Computed values

Task: estimate the HSE06 on r2SCAN geometries result for an O atom (bonded to 1 In and 2 Ga; 3.35 Å from the defect) at an O vacancy (charge +2; the missing O was bonded to 3 Ga; nearest metals Ga at 2.0 Å, Ga at 2.1 Å, Ga at 2.2 Å, In at 3.2 Å and Ga at 3.7 Å) in a-In-Ga-O (cation ratio In:Ga = 1:2) (remark: such values missed their lab check; a learned potential made the glass; includes a lasting rearrangement of the glass).
Answer: electric quadrupole coupling constant C_Q of the O-17 nucleus 4.77 MHz

Q: What does r2SCAN molecular dynamics give for the recoil ejection of AlCl from the surface of surface obtained by adding 13.3 Cl atoms per nm² to bare Al(110) (kick along the outward normal to the group fragment of 1 Al and 1 Cl as a whole with ligands that it shared with its neighbours, which has 6 Al-Al and 1 Cl-Al bonds to the surface and whose Al lies 5.69 Å below the highest atom, 0.90 nm² cell at 0 K, one trajectory after a recoil of 6.039 eV, the departing fragment being the kicked atoms with any ligands that hung on them, less any that have broken away) (remark: may be off, as the trajectory didn't conserve energy well)?
A: The force pulling the departing fragment back at t = 202.88 fs is -0.55 eV/Å, the force pulling the departing fragment back at t = 245.74 fs is 0.70 eV/Å, the force pulling the departing fragment back at t = 311.96 fs is -1.28 eV/Å, the force pulling the departing fragment back at t = 397.67 fs is -0.84 eV/Å, the force pulling the departing fragment back at t = 471.69 fs is -0.10 eV/Å and the force pulling the departing fragment back at t = 534.02 fs is -0.70 eV/Å.

Task: estimate the ωB97M-V//ωB97X-D3(BJ) result for the reactant complex (RC) of the protolysis ScCl3(g) + CH3CH2OH(g) → Sc(CH3CH2O)Cl2(g) + HCl(g) (singlet spin state) (remark: not checked against measurements).
Answer: ΔH_298 with respect to the isolated reactants -145.8 kJ/mol

Task: estimate the r2SCAN+rVV10 result for a surface O atom (bonded to H and Sn, and to Ga of the adsorbate; donating an H bond to O; 0.1 Å above the adsorbate-free surface's top heavy atom) beside the adsorbed product of the step O-H* + GaMe3 → O-GaMe2* + CH4 on hydroxylated rutile SnO2(110), with 4.7 terminal OH and 4.7 bridging OH per nm² (coverage 0.78 per nm²) (remark: the product may have lower forms).
Answer: bond distance R(O–H) 0.97 Å, bond distance R(O–Sn) 2.10 Å, O–Ga bond length to the adsorbate 2.03 Å and H···A contact length of the donated hydrogen bond (A = O) 2.20 Å

Task: estimate the r2SCAN+rVV10 result for Ge/Ce co-doped tetragonal Hf0.5Zr0.5O2 (P42/nmc) with 6.25% Ge and 6.25% Ce on the cation sites (cell and ions relaxed to zero stress, single Hf14Zr14Ge2Ce2O64 SQS cell).
Answer: unit-cell volume per cation site 33.36 Å3

Q: What does r2SCAN with HSE06 band edges give for Pt on Sc's site in ScAl7N8 (Cm) (an ordered alloy, with the pure elements as reservoirs) (remark: not checked against measurements)?
A: The defect formation enthalpy with the Fermi energy at midgap is 7.61 eV and the energetically most favorable charge state, Fermi level halfway between VBM and CBM is 0.00 e.

Q: What does r2SCAN give for Cu (Fm-3m) (in uniaxial strain normal to (100), lateral lattice held) (remark: past the first instability in r2SCAN)?
A: The E_strain at tensile strain ε = 15% is 124.4 meV atom⁻¹.

Q: What does TASK give for an O vacancy with added NH near the interface of amorphous La2O3 on amorphous SiO2 (within non-crystalline La2O3, 1.8 Å from interface no. 1) (remark: one site in one model; a metastable level in HSE06; the glass itself may hold the carrier; the passivant doesn't stay bonded at the defect; includes a wider rearrangement of the stack; an unsure charge correction; the same calculation in HSE06 missed its lab check)?
A: The defect level (+5/+4) above E_V of a-La2O3 is 0.35 eV.

Q: What does HSE06 ΔSCF on r2SCAN+rVV10 geometries give for an F atom (bonded to Si of the surface) of reacted WF6 (split into F5W (on N) and F (on Si)) on amorphous Si3N4 terminated with 4.3 F and 4.3 NH per nm² (surface coverage 0.86 nm⁻²) (remark: its lab check passed, but had no case like this; one small patch, and a learned potential made the glass; the surface is metastable, as it has a lower form; other products may be lower)?
A: The F 1s BE (vs. E_vac of the adsorbate-free surface, one-point calibration to experiment) is 691.13 eV.

Q: What does r2SCAN give for an O atom (bonded to 3 In and 1 Zn; 3.48 Å from the defect) at an O vacancy (charge 0; the missing O was bonded to 3 In; nearest metals In at 1.6 Å, In at 2.0 Å, In at 2.4 Å, Zn at 3.1 Å and In at 3.5 Å) in a-In-Zn-O (cation ratio In:Zn = 2:1) (remark: not checked against measurements; a learned potential made the glass; with the core hole its sign may differ)?
A: The initial-state O 1s binding energy relative to the average for oxygen in the defect-free film is 0.33 eV and the O 1s binding energy shift without final-state effects, relative to the same atom in the absence of the defect is 0.21 eV.

Task: estimate the r2SCAN result for an O atom (bonded to 2 In and 2 Zn; 3.44 Å from the defect) at an O vacancy (charge 0; the missing O was bonded to 2 Ga and 1 Zn; nearest metals Ga at 1.3 Å, Zn at 1.9 Å, Ga at 2.7 Å, Zn at 2.8 Å and In at 3.4 Å) in a-InGaZnO (In:Ga:Zn = 2:1:2) (remark: such values missed their lab check; a learned potential made the glass; includes a lasting rearrangement of the glass).
Answer: electric quadrupole coupling constant C_Q of the O-17 nucleus -2.39 MHz and electric-field-gradient (EFG) asymmetry η 0.68

Task: estimate the HISS result for oxygen vacancy (V_O) in the vicinity of the SiO2/Si(111) interface (d = 2.4 Å from interface 1 into a-SiO2, local coordination 2 × Si) (remark: one site in one model; the carrier is trapped on other atoms nearby; its rebonding leaves an atom further out short of a bond; the same calculation in HSE06 missed its lab check).
Answer: disproportionation energy U_eff for 2 D^q → D^(q+1) + D^(q−1), q = +1 -0.48 eV